compound & space group & method & average Pt-site bond length (4 nearest neighbors) [Å] \\
\hline
Zr₃Pt₂Si₄ & C2/m & DFT-r2SCAN & 2.433 \\